DFT results

Zn2SnO4 (P4122):W_Zn 6.25%, 1.5×10²¹ cm⁻³, periodic array of neutral dopants, site beside 6 O, at the undoped r2SCAN lattice, site symmetry 2, no spin-orbit coupling; TASK on r²SCAN geometries (remark: not checked against measurements); tungsten character of the conduction band edge 8.4 %; energy of the minority-spin conduction band edge relative to the majority-spin edge 0.022 eV